Calculated properties

* H_i in a-In-Sn-O (In:Sn = 9:1): HISS (remark: a learned potential made the glass; the activation energy is too high, to judge by measurements on In-Ga-Zn oxides) standard deviation among samples of the long-range migration barrier measured from the deepest site, charge +1 0.25 eV